Simulation summary

Neutral Si_i in Mg2LaSi2 in No. 123 (cell size N_atoms = 40) was studied in optB88-vdW, where its N(E) within ~0.4 eV of EF equals 0.309 states/eV per atom.
Within r2SCAN, CsRb2Ag3P2 in No. 166 is found to have a B0 of 25 GPa.
Nb2FeB2 in P4/mbm was studied in HSE06, where its N(E) within ~0.4 eV of EF equals 0.240 states/eV per atom, its spin polarisation near the Fermi level equals -8.44 % and its largest local spin magnetic moment μ_spin equals 2.871 Bohr magnetons.
Within r2SCAN+D3(BJ), Al_In in Mg6In2N in No. 123 (sublattice concentration 1/8) is found to have a substitutional energy of 0.56 eV.
Within PET-OMat-S (machine-learned potential), the (11-20) surface of SrAu2AgAl2 in P-3m1 (8.8 Å film) is found to have a specific surface energy of 0.84 J/m^2.
Within HSE12+SOC, a (100)-oriented surface of Y2IrNi in No. 11 (5.2 Å thick) is found to have a WF of 2.67 eV.
A (101)-oriented surface of Sc5Ru4Rh in No. 123 (9.3 Å thick) was studied in HSE06, where its N(E) within ~0.2 eV of EF equals 0.529 states/eV per atom.
MgCd7S4Se4 in No. 1 was studied in HSE06, where its theoretical widest gap in the density of states around EF equals 2.024 eV and its theoretical electronic gap between occupied and empty levels equals 2.024 eV.
A (11-20)-oriented surface of LaZnSi in No. 194 (8.3 Å thick) was studied in r2SCAN, where its specific surface energy equals 1.36 J/m^2.
MgGe2I6 in No. 12 was studied in HSE06 (remark: doubtful: it includes the strain energy of another functional's geometry), where its ΔEf equals -0.69 eV/atom.
LaAgW2O8 in No. 82 was studied in r2SCAN+rVV10, where its theoretical VBM–CBM gap equals 3.23 eV.
A (010)-oriented surface of Ba3In2Bi4 in No. 12 (4.9 Å thick) was studied in optB88-vdW, where its N(E) within ~0.2 eV of EF equals 0.390 states/eV per atom.
Within HSE06, a neutral Ru vacancy in SrLaRu2Si2 in P4mm (24-atom cell, from the pure elements) (remark: doubtful: it includes the strain energy of another functional's geometry) is found to have an E_form of 2.77 eV.
Within PBEsol, Zr3WN6 in Cmc21 is found to have a ΔEf of -1.35 eV/atom.
Within HSE06, a (010)-oriented surface of CuCd2GaS4 in No. 8 (7.8 Å thick) is found to have a theoretical VBM–CBM gap of 2.11 eV.
The (100) surface of NdRh2B2C in I4/mmm (5.7 Å film) was studied in vdW-DF2 (remark: doubtful: it includes the strain energy of another functional's geometry), where its specific surface energy equals 1.41 J/m^2.
Within EAM (force field), AgCu4 in No. 123 is found to have a V/N of 13.0 Å^3/atom.
Mg4Ga2N in No. 141 was studied in HSE12, where its theoretical VBM–CBM gap equals 0.00 eV.
Within r2SCAN+SOC, Ga substituting for In (7-fold site) in Sr3Au2In7 in C2/m (1 in 21) is found to have a N(E) within ~0.4 eV of EF of 0.390 states/eV per atom.
SrV3O8 in No. 12 was studied in PBEsol, where its ΔEf equals -2.59 eV/atom.
Within optB88-vdW, Si_Al (site 2 of 5) in Ga3Al5N7P in No. 156 (sublattice concentration 1/15) (remark: doubtful: it includes the strain energy of another functional's geometry) is found to have a substitutional energy of 2.94 eV.
Within r2SCAN+SOC, Al_Ga in Ti3MoGa2 in No. 123 (sublattice concentration 1/8) is found to have a substitutional energy of 0.20 eV.
Within PBEsol, a (100)-oriented surface of Zr4PtGa in No. 97 (6.7 Å thick) is found to have a specific surface energy of 1.98 J/m^2.
A thin film exposing the (110) face of Ga2NP (thickness: approx. 9 Å, indexing: ordered cell, substitution: As for outermost P) was studied in PBEsol, where its theoretical VBM–CBM gap equals 1.39 eV.